Calculations on the gas-phase dissociative electron attachment e⁻ + GaFI2 → GaI2⁻ + F with r2SCAN-D4//ωB97X-D3(BJ) (remark: not checked against measurements) yield a 0 K thermochemical limit for the reaction of 1.96 eV.

Calculations on the scission of the Si-N bond of Si(NH2)3-NH2 (a Si3N4 model cluster) by HF2⁻ in aqueous solution (3 further explicit waters, etchant at 1 mol/L, associative path) with ωB97M-V/C-PCM//B3LYP-D4 (remark: this method missed its lab check; the change with temperature is unreliable; ωB97M-V's Si-N barriers are far below those from measured etch rates) yield a log10 k (Eyring, per bond, k in s⁻¹, 80 °C, 1 M etchant) of 3.8.

With B2GP-PLYP-D3(BJ)//ωB97X-D3(BJ), we obtain for dissociative electron ionisation of an isolated WHCl molecule giving neutral WH, Cl⁺ and 2 outgoing electrons (remark: not checked against measurements) a 0 K thermochemical limit for the reaction of 17.32 eV.

Calculations on tetragonal Ni12P5 (r2SCAN structure) with LAK yield a ⟨vF⟩ of 3.01 ×10⁵ m/s.

With r2SCAN, we obtain for a Zn atom (bonded to 4 O; 3.87 Å from the defect) at interstitial H (charge -1; as H on metal; nearest metals Zn at 1.6 Å, Zn at 1.7 Å, Ga at 2.3 Å, Zn at 2.9 Å and Zn at 3.0 Å) in amorphous In-Ga-Zn oxide (In:Ga:Zn = 1:3:6) (remark: such values missed their lab check; a learned potential made the glass; usually not the lowest form at this charge) a zinc-67 quadrupolar coupling C_Q of 19.1 MHz and a quadrupolar asymmetry parameter ηQ of 0.16.

Calculations on a Zn atom (neighbours O at 1.87, 1.94, 2.00 and 2.11 Å; nearest metal Ga at 2.88 Å) in amorphous InGaZnO4 of low density (4.75 g/cm³) (defect-free, quenched sample 3) with HSE06 ΔSCF on r2SCAN geometries (remark: not checked against measurements; a learned potential made the glass) yield a core-electron binding energy shift ΔCEBE of Zn 2p from the Zn mean in the defect-free film of -0.02 eV.

Calculations on the gas-phase dissociative ionization e⁻ + SeHBr → SeH⁺ + Br + 2 e⁻ with ωB97M-V//ωB97X-D3(BJ) (remark: not checked against measurements) yield a 0 K thermochemical limit for the reaction of 11.77 eV.

Calculations on the elementary step CH2C(O)CHC(CH2)O* + O* → CH2C(O)CHC(CH)O* + OH* on Mo(111) with rev-vdW-DF2 yield a stretched C-H bond length in the TS geometry (bond breaking) of 1.52 Å, a H–O distance in the transition state, forming bond of 1.27 Å, a transition-state imaginary-mode wavenumber with immobile slab atoms, sign dropped of 1572 cm^-1, a net charge on the adsorbate at the saddle point (Bader partitioning) of -2.79 e and a ZPVE correction to the forward barrier height of -0.17 eV.

Calculations on O interstitial migration in hexagonal TiB2 (titanium diboride) (P6/mmm) (in the fastest direction, within the (001) plane, under 1 bar each of H2O and H2, as if the solution stayed dilute and no compound formed) with r2SCAN + harmonic transition-state theory (remark: not checked against measurements) yield a log₁₀ of the permeability Φ (atoms m⁻¹ s⁻¹) at 100 °C of -55.0, a log₁₀ of the permeability Φ (atoms m⁻¹ s⁻¹) at 400 °C of -21.6 and a log₁₀ of the permeability Φ (atoms m⁻¹ s⁻¹) at 800 °C of -6.0.

Calculations on MoO2Cl2 adsorbed on a full inhibitor layer of ethanol (bound by EtOH → C2H5O* + ½ H2; 4.7 per nm²) on bare Cu(111) (1.48 nm² cell) with rev-vdW-DF2//r2SCAN+rVV10 (remark: not checked against measurements; the inhibitors move aside, over an unknown barrier) yield a non-dissociative adsorption energy (negative if bound) of -1.38 eV.

Calculations on the reaction cyclo[CH(Si)CHCHCHCH]* → (Cp)* + Si* on Si-terminated hexagonal MoSi2(10-11) with harmonic transition-state theory on r2SCAN+rVV10//rev-vdW-DF2 (remark: the same calculation in rev-vdW-DF2 missed its lab check on barriers) yield a log10 of the forward rate coefficient in s⁻¹ at 200 °C of -0.1, a log10 of the forward rate coefficient in s⁻¹ at 300 °C of 2.4, a log10 of the forward rate coefficient in s⁻¹ at 400 °C of 4.2 and a base-10 logarithm of the per-site reverse rate constant in s⁻¹ at 300 °C and unit coverages of 6.8.

With B3LYP-D4/C-PCM with no outer waters, we obtain for [In(C6H5O)(H2O)5]2+ (solvent: water) (octahedral, singlet, ligand bound by 1 phenolic O; ligand, in any protonation state: phenolate) a maximum harmonic vibrational wavenumber of 3799 cm^-1.